Computed values

1. calcium lanthanum ruthenium oxide (CaLa2RuO6) (P2_1/c): DFT-r2SCAN gap slope with pressure 0.5 meV/GPa, calculated gap slope with log volume -0.08 eV, log moment slope with log volume 0.09, hydrostatic bulk modulus 147 GPa
2. strontium vanadium fluoride (SrVF6) (P-1): r2SCAN+U volume 12.5 Å³/atom
3. Pd-Au-Bi compound PdAuBi (I4mm): DFT-r2SCAN plasma frequency 6.57 eV, rms Fermi velocity 9.54 ×10⁵ m/s, resistivity times mean free path 11.2 ×10⁻¹⁶ Ω m², lowest plasma frequency 6.20 eV, highest plasma frequency 6.75 eV, resistivity times mean free path along best axis 10.8 ×10⁻¹⁶ Ω m²
4. Mg-Pd-In compound MgPd6In3 (P2_1/m): DFT-r2SCAN mean Bader charge (Mg) 1.59 e, mean Bader charge (Pd) -0.60 e, mean Bader charge (In) 0.66 e
5. lithium chromium neptunium sulfide (Li3Cr2NpS6) (C2/m): DFT-r2SCAN band centre from the valence band top (filled shells, S 3p) -3.61 eV
6. MgNbO3F (C2/m): DFT-r2SCAN elastic constant (C46) -11.0 GPa
7. calcium scandium hafnium nitride (CaScHf2N4) (Imma): DFT-r2SCAN width of hyperbolic range 0.00 eV, mean interband ε2 from 800 to 2500 nm 0.73
8. scandium iridium gallium silicide (Sc3IrGa3Si2) (P-62m): DFT-r2SCAN nearest neighbours (Ga–Si) 2.54 Å, nearest neighbours (Ir–Ga) 2.59 Å, nearest neighbours (Sc–Ir) 2.74 Å
9. Sr-Au-Sn compound Sr2Au7Sn (P-4m2): DFT-r2SCAN interband ε2 (0.5 eV) 107, interband ε2 (0.75 eV) 57, interband ε2 (1 eV) 36, interband ε2 (1.25 eV) 24, interband ε2 (1.5 eV) 17, interband ε2 (2 eV) 12
10. calcium nickel copper silicide (CaNiCuSi2) (I-4m2): DFT-r2SCAN resistivity times mean free path along worst axis 10.5 ×10⁻¹⁶ Ω m²
11. La3P2Se (Immm): r2SCAN+rVV10 field gradient Vzz (P) 0.53 ×10²¹ V/m², field gradient's asymmetry (P) 0.59, field gradient Vzz (Se) -1.88 ×10²¹ V/m², field gradient's asymmetry (Se) 0.42
12. Ti-Ta-V compound TiTaV4 (F-43m): DFT-r2SCAN calculated band gap 0.00 eV
13. LaRh2Cu4 (I4/mmm): DFT-r2SCAN electrons per atom (filled shells, Cu 3d) 9.7, band centre from the Fermi level (filled shells, Cu 3d) -2.99 eV
14. titanium tungsten boride (TiW4B6) (Cmmm): DFT-r2SCAN bulk modulus 337 GPa
15. CsHPO3F (P-1): DFT-r2SCAN elastic constant (C44) 5.2 GPa, elastic constant (C55) 10.4 GPa, elastic constant (C66) 5.6 GPa, elastic constant (C14) -1.8 GPa, elastic constant (C15) -1.2 GPa, elastic constant (C16) 0.9 GPa
16. rubidium lithium thallium fluoride (Rb3LiTl2F9) (P-3m1): DFT-r2SCAN wavelength (dip in reflectance) 480 nm, reflectance (dip in reflectance) 2 %
17. Tm-Pd-In compound TmPdIn (P-62m): DFT-r2SCAN unscreened plasma energy of free electrons 4.03 eV, least unscreened plasma energy over polarisations 3.18 eV, plasmonic quality −ε1/ε2 at 633 nm 0.11, sunlight absorbed by an opaque piece 43 %, daylight through a 10 nm film 30 %, mean interband ε2 from 800 to 2500 nm 28
18. yttrium copper silicide (YCu11Si) (C2/m): DFT-r2SCAN mean Bader charge (Y) 1.78 e, mean Bader charge (Cu) -0.16 e, mean Bader charge (Si) -0.07 e
19. Pt7Ge2Sb (I4/mmm): DFT-r2SCAN field gradient Vzz (Ge) -1.04 ×10²¹ V/m², field gradient's asymmetry (Ge) 0.00, quadrupole coupling size (Ge) 4.93 MHz, highest NQR line (Ge) 0.822 MHz, field gradient Vzz (Sb) 5.77 ×10²¹ V/m², field gradient's asymmetry (Sb) 0.00
20. CaAg6Al4 (P-6m2): DFT-r2SCAN unscreened plasma energy of free electrons 5.83 eV, least unscreened plasma energy over polarisations 5.38 eV, lowest plasmon 10.81 eV, plasmonic quality −ε1/ε2 at 633 nm 0.99, sunlight absorbed by an opaque piece 24 %, daylight through a 10 nm film 31 %
21. Fe4P3 (C2/m): DFT-r2SCAN log moment slope with log volume 1.50, hydrostatic bulk modulus 163 GPa
22. Sc3PbC (Pm-3m): DFT-r2SCAN states at the Fermi level 0.51 per eV per atom
23. C12H14Cl2N2Zn (C2/c): r2SCAN+rVV10 distance to the next valence band 0.00 eV
24. strontium magnesium gold silicide (SrMgAuSi2) (I-4m2): DFT-r2SCAN shear modulus 52.0 GPa, Young's modulus 127 GPa, Poisson ratio 0.22, density 5.92 g/cm³, hydrostatic bulk modulus 74.2 GPa, universal anisotropy index 0.14
25. Y2Au3Zn (Fmmm): DFT-r2SCAN electrons per atom (filled shells, Y 4d) 2.2, band centre from the Fermi level (filled shells, Y 4d) -2.62 eV, electrons per atom (filled shells, Au 5d) 9.6, band centre from the Fermi level (filled shells, Au 5d) -4.88 eV, electrons per atom (filled shells, Zn 3d) 10, band centre from the Fermi level (filled shells, Zn 3d) -7.50 eV
26. V3OF11 (P21): r2SCAN+U+rVV10 magnetic moment 0.00 μB/atom
27. Rb2ThTeO6 (Fm-3m): DFT-r2SCAN highest NQR line (O) 2.09 MHz
28. Mo-Cr-Ir compound MoCrIr6 (P4/mmm): DFT-r2SCAN field gradient Vzz (Mo) -0.89 ×10²¹ V/m², field gradient's asymmetry (Mo) 0.00, quadrupole coupling size (Mo) 0.474 MHz, highest NQR line (Mo) 0.142 MHz, field gradient Vzz (Cr) -0.27 ×10²¹ V/m², field gradient's asymmetry (Cr) 0.00
29. CsKSiTe2Se (C2/m): r2SCAN+rVV10 electrons per atom (filled shells, Cs 5p) 6.0, band centre from the valence band top (filled shells, Cs 5p) -8.20 eV, electrons per atom (filled shells, K 3p) 6.0, band centre from the valence band top (filled shells, K 3p) -13.81 eV, electrons per atom (filled shells, Si 3p) 2.4, electrons per atom (filled shells, Te 5s) 1.8
30. calcium tin telluride (Ca5SnTe6) (C2/m): r2SCAN+rVV10 volume 32.1 Å³/atom
31. Y3Cu2B2N3 (I4/mmm): DFT-r2SCAN (remark: metallic, and in good metals electrons carry most of the heat) bulk over shear modulus 1.60, longitudinal sound speed 7.16 km/s, transverse sound speed 4.18 km/s, mean sound speed 4.64 km/s, Debye temperature 597 K, minimum lattice thermal conductivity 1.6 W/(m K)
32. BaAgScSe3 (Pnma): r2SCAN+rVV10 formation energy -1.69 eV/atom